Compound	System	Theory	Remark	Result
the reaction Ta((CH3)3CN)(N(CH3)2)3* → Ta(CH3C(CH2)(CH3)N)(N(CH3)2)3* + H* on Si-terminated TaSi2(10-12)	-	optB88-vdW//rev-vdW-DF2	the same calculation in rev-vdW-DF2 missed its lab check	activation energy (Ea) relative to the adsorbed reactant state 1.60 eV; ETS relative to the gas-phase reactant -0.80 eV
cyclo[CH₂CHCHCHCHCH]* → C₆H₆* + H* on Ru(10-11)	-	RPBE//rev-vdW-DF2	the saddle is mainly another motion than the bond's breaking	activation energy (Ea) relative to the adsorbed reactant state 0.42 eV
dissociation step H₂(a) → 2 H(a) over Mo(110) with an adlayer of 1.8 CH₂CHCH₂ per nm²	1.12 nm² cell	r2SCAN+rVV10//rev-vdW-DF2	the same calculation in rev-vdW-DF2 missed its lab check on clean surfaces' barriers	activation energy (Ea) relative to the adsorbed reactant state 0.01 eV; transition-state energy relative to the separately adsorbed products 1.24 eV; ETS relative to the gas-phase reactant -0.48 eV; TS energy shift, covered minus clean surface, gas-referenced -0.03 eV
Al(C₂H₅)(CH₃)(a) → Al(CH₃)(a) + C₂H₅(a) at the Al-terminated Al₃Ta(110) surface	-	RPBE//rev-vdW-DF2	the top lies below the separated reactants or products	activation energy (Ea) relative to the adsorbed reactant state 0.12 eV
CoI₂* dissociation to CoI* + I* on the CoSi(100) surface exposing both Co and Si	-	rev-vdW-DF2	this method missed its lab check	activation energy (Ea) relative to the adsorbed reactant state 0.71 eV
reaction Al(hfac)(CH3)* → Al(CH3)* + hfac* on Rh(211)	hfac: hexafluoroacetylacetonate	RPBE//rev-vdW-DF2	-	activation energy (Ea) relative to the adsorbed reactant state 1.05 eV
reaction Al(CH3CH(CH2)CH3)(N(CH3)2)* → Al(N(CH3)2)* + CH3CH(CH2)CH3* on Al-terminated Al3Ti(110)	-	optB88-vdW//rev-vdW-DF2	the same calculation in rev-vdW-DF2 missed its lab check; the top lies below the separated reactants or products	activation energy (Ea) relative to the adsorbed reactant state 0.90 eV
dissociation of adsorbed Si₃H₈ into adsorbed SiH₃SiHSiH₃ and an adsorbed H atom on Ni-terminated δ-Ni₂Si(100) (axes b < a < c)	-	r2SCAN+rVV10//rev-vdW-DF2	the same calculation in rev-vdW-DF2 missed its lab check; an adsorbate has partly split; the barrier may be too low, as DFT didn't follow the whole path; it probably has a faster way to split	activation energy (Ea) relative to the adsorbed reactant state 0.52 eV
the reaction Co(CO)* → Co* + CO* on Al/Co-terminated CoAl(110)	-	optB88-vdW//rev-vdW-DF2	the same calculation in rev-vdW-DF2 missed its lab check; the program warned about an electronic state	activation energy (Ea) relative to the adsorbed reactant state 0.06 eV
CH₂CCCHCHCH* dissociation to CH₂CCCHCHC* + H* on the IrAl(110) surface exposing both Al and Ir	-	RPBE//rev-vdW-DF2	-	activation energy (Ea) relative to the adsorbed reactant state 0.83 eV
the reaction CH3CH2CH2CH* → CH3CH2CH2C* + H* on Si-terminated TiSi(210) (axes b < c < a)	-	optB88-vdW//rev-vdW-DF2	the same calculation in rev-vdW-DF2 missed its lab check	activation energy (Ea) relative to the adsorbed reactant state 0.95 eV
Al(C₂H₅)F₂* fragmentation step giving AlF₂* + C₂H₅* on a NiAl(110) slab with an Al/Ni mixed termination	-	rev-vdW-DF2	this method missed its lab check	activation energy (Ea) relative to the adsorbed reactant state 0.82 eV; ETS relative to the gas-phase reactant -1.01 eV
loss of one N atom from adsorbed HCN to the Cu(111) surface, leaving CH* and N*	-	r2SCAN+rVV10//rev-vdW-DF2	the same calculation in rev-vdW-DF2 missed its lab check	activation energy (Ea) relative to the adsorbed reactant state 2.15 eV; ETS relative to the gas-phase reactant 1.62 eV
reaction Ir(cyclo[CCH2CH2CHCHCH2CH2CH])(MeCp)* → Ir(MeCp)* + cyclo[CCH2CH2CHCHCH2CH2CH]* on Ir(211)	-	RPBE//rev-vdW-DF2	-	activation energy (Ea) relative to the adsorbed reactant state 0.04 eV
the reaction CHNH* → CH* + NH* on Al/Sc-terminated Al3Sc(111)	-	r2SCAN+rVV10//rev-vdW-DF2	the same calculation in rev-vdW-DF2 missed its lab check	activation energy (Ea) relative to the adsorbed reactant state 0.73 eV
the reaction CH2OH* → HCHO* + H* on Si-terminated hexagonal MoSi2(10-11)	-	r2SCAN+rVV10//rev-vdW-DF2	the same calculation in rev-vdW-DF2 missed its lab check; the surface itself rearranges	activation energy (Ea) relative to the adsorbed reactant state 0.78 eV
the reaction AlH(CH3)2Cl* → AlH(CH3)2* + Cl* on Al-terminated θ-CuAl2(001)	-	optB88-vdW//rev-vdW-DF2	the same calculation in rev-vdW-DF2 missed its lab check; an adsorbate has partly split	activation energy (Ea) relative to the adsorbed reactant state 0.27 eV
CH₃CHC* decomposition to CH₂CHC* + H* over Mo/N-terminated β-Mo₂N(001)	-	optB88-vdW//rev-vdW-DF2	the same calculation in rev-vdW-DF2 missed its lab check	activation energy (Ea) relative to the adsorbed reactant state 0.81 eV
Ti(C₆H₆)(NH₃)* fragmentation step giving Ti(C₆H₆)* + NH₃* on a TiN(100) slab with an N/Ti mixed termination	-	rev-vdW-DF2	this method missed its lab check; the saddle has no imaginary mode on a rigid slab	activation energy (Ea) relative to the adsorbed reactant state 0.27 eV
the reaction AlHF* → AlF* + H* on Al-terminated RuAl(100)	-	rev-vdW-DF2	this method missed its lab check	activation energy (Ea) relative to the adsorbed reactant state 0.78 eV
I abstraction from SiI₃N(C(CH₃)(NCH₃))(CH₃)* by the Si-terminated NiSi₂(111) surface to give SiI₂N(C(CH₃)(NCH₃))(CH₃)* and I*	-	RPBE//rev-vdW-DF2	a lower, chelated state may have been missed; the reactant is unbound in this method, so this means little	activation energy (Ea) relative to the adsorbed reactant state 0.02 eV
reaction Hf(N(CH3)2)(NH)* → Hf(HN(CH3)2)N* on Hf/N-terminated HfN(100)	-	rev-vdW-DF2	this method missed its lab check; the program warned about an electronic state	activation energy (Ea) relative to the adsorbed reactant state 2.14 eV
surface reaction Ti(CH₃)Cl(ad) → TiCl(ad) + CH₃(ad) on Si-terminated TiSi₂(021) (C49 phase, axis order a < c < b)	-	r2SCAN+rVV10//rev-vdW-DF2	the same calculation in rev-vdW-DF2 missed its lab check; the barrier may be too low, as DFT didn't follow the whole path	activation energy (Ea) relative to the adsorbed reactant state 0.16 eV
elementary step WO₂I* + * → WOI* + O* on tetragonal WSi₂(112) with Si termination	-	RPBE//rev-vdW-DF2	the saddle has no imaginary mode on a rigid slab	activation energy (Ea) relative to the adsorbed reactant state 1.29 eV